With HSE06+D3(BJ), we obtain for Bi4Sb3AsSe6Te6 [Pm, no. 6] (remark: doubtful: it includes the strain energy of another functional's geometry) a Bi2Sb2Se3Te3–Bi2As2Se3Te3 mixing energy (Cm endmembers as reference) of 1.861 meV/atom.